Calculated properties

According to PBEsol on HSE06 geometries, the Al-C pair (Al_B–C_B) in h-BN (at the measured lattice, charge 0, spin 1/2, about C1 symmetry, nucleus: N with 1 C at 1.43 Å and 2 B at 1.45 to 1.49 Å, 1.43 Å from the atom with the most spin) has an isotropic ¹⁴N hyperfine coupling a of -3.25 MHz, an axial ¹⁴N hyperfine coupling b (A∥ = a + 2b) of 0.93 MHz, a quadrupole coupling eQVzz/h of ¹⁴N of 2.28 MHz and a net spin on the atom (in its Voronoi cell) of 0.025 electrons.
According to HSE06, B on Al's site next to Zr on Al's site in wurtzite AlN (space group P63mc) (charge -1, spin 1, about Cs symmetry, nucleus: N with 1 B at 1.45 Å, 2 Al at 1.91 Å and 1 Zr at 2.13 Å, 2.13 Å from the atom with the most spin) (remark: sensitive to the k-mesh) has an isotropic ¹⁴N hyperfine coupling a of 9.61 MHz, an axial ¹⁴N hyperfine coupling b (A∥ = a + 2b) of 1.22 MHz, a net spin on the atom (in its Voronoi cell) of 0.080 electrons, a net s spin on the atom (in its PAW sphere) of 0.006 electrons and a net p spin on the atom (in its PAW sphere) of 0.017 electrons.
At the DD-PBE0 on HSE06 geometries level, Sc on Ga's site next to a vacancy of Ga in wurtzite GaN (space group P63mc) (charge -2, spin 1/2, about C1 symmetry, nucleus: N with 4 Ga at 1.95 to 1.96 Å, 2.97 Å from the atom with the most spin, the higher in isotropic coupling's size of 2 such) shows an isotropic ¹⁴N hyperfine coupling a of 4.58 MHz, an axial ¹⁴N hyperfine coupling b (A∥ = a + 2b) of 2.10 MHz, a quadrupole coupling eQVzz/h of ¹⁴N of 0.05 MHz and a net spin on the atom (in its Voronoi cell) of 0.037 electrons.